compound & system & theory & remark & E$_{int}$ at R = 1.1 Å [eV] & E$_{int}$ at R = 1.2 Å [eV] \\
\hline
isolated neutral Kr–Sr atom pair & lowest electronic state found, relative to the separated-atom limit & scalar-relativistic CCSD(T) & not checked against measurements; less sure, as one determinant describes the pair poorly & 139.0 & 98.65 \\